First-principles data

GGA-PBEsol gives the band of the antisymmetric C-H stretch of CH2 bonded to two C (mixed with the antisymmetric C-H stretch of CH2 bonded to C and Si; one mode per cell) at the reacting site after the step Si-H* + Si(nPr)(OMe)3 → Si-Si(nPr)(OMe)2* + MeOH on H/Si(100)-(2×1) at 1 ML coverage (one H on each dimerized Si) (cell covering 1.2 square nanometres) (remark: not checked against measurements; the product may have lower forms; rough, from few k-points) an in-plane IR intensity per cell (x + y) of 8.9 km/mol.